Simulation summary

PBEsol gives the (101̄0) facet of alpha-Sc (11.5 Å thick layer) (remark: doubtful: it includes the strain energy of another functional's geometry) a surface formation energy of 1.3 J/m^2.
PBEsol predicts that a 2D sheet of HfS₂ has a VBM depth below vacuum of 6.4 eV.